First-principles data

rhombohedral antimony telluride, As_Sb, in the growth that favours it most, with chemical potentials relative to the elements of 0 eV for As and -0.31 eV for Sb / r2SCAN+rVV10 with HSE06 band edges (remark: an unsure finite-size correction; not checked against measurements) / formation energy (charge 0, Fermi level at VBM): 0.13 eV / defect formation enthalpy with the Fermi energy at midgap: 0.13 eV
alpha-aluminum fluoride, Na_i, in the growth that favours it most, with chemical potentials relative to the elements of -1.04 eV for Na / r2SCAN with HSE06 band edges (remark: a lower state may be missing; not checked against measurements) / formation energy (charge +1, Fermi level at VBM): -6.37 eV / defect formation enthalpy with the Fermi energy at midgap: -1.11 eV
wurtzite beryllium oxide, Ti_Be, in the growth that favours it most, with chemical potentials relative to the elements of -0.35 eV for Ti and -0.67 eV for Be / r2SCAN with HSE06 band edges (remark: an unsure finite-size correction; not checked against measurements) / formation energy (charge -3, Fermi level at VBM): 30.55 eV / formation energy (charge -4, Fermi level at VBM): 39.65 eV
boron carbide (Cm), N_C, on the 2a site with 4 B neighbours at a mean 1.56 Å, in the growth that favours it most, with chemical potentials relative to the elements of -2.73 eV for N and -0.55 eV for C / r2SCAN with HSE06 band edges (remark: not checked against measurements) / formation energy (charge +1, Fermi level at VBM): -0.12 eV / formation energy (charge 0, Fermi level at VBM): 2.84 eV / formation energy (charge -1, Fermi level at VBM): 5.29 eV / defect formation enthalpy with the Fermi energy at midgap: 1.78 eV
β-molybdenum disilicide, Ge_Si, in the growth that favours it most, with chemical potentials relative to the elements of -0.11 eV for Ge and -0.49 eV for Si / r2SCAN with HSE06 band edges (remark: an unsure finite-size correction; the defect may not keep this charge in a larger cell; not checked against measurements) / formation energy (charge -2, Fermi level at VBM): 2.30 eV
B-tantalum pentoxide, Re_Ta, in the growth that favours it most, with chemical potentials relative to the elements of -0.71 eV for Re and -5.53 eV for Ta / r2SCAN with HSE06 band edges (remark: the defect may not keep this charge in a larger cell; not checked against measurements) / formation energy (charge -4, Fermi level at VBM): 17.09 eV
cubic scandium oxide, Li_i, in the growth that favours it most, with chemical potentials relative to the elements of -0.13 eV for Li / r2SCAN with HSE06 band edges (remark: a lower state may be missing; not checked against measurements) / formation energy (charge +1, Fermi level at VBM): -3.45 eV / defect formation enthalpy with the Fermi energy at midgap: -0.60 eV
2H-molybdenum disulfide, Ga_Mo, with the pure elements as reservoirs / HSE06 (remark: a lower state may be missing; a hybrid suits this metal reservoir poorly; not checked against measurements) / formation energy (charge -2, Fermi level at VBM): 6.24 eV